Crystal  Symmetry  Functional  Computed band gap [eV]
Ba2PbTeO6  R-3  HSE06 hybrid DFT  3.1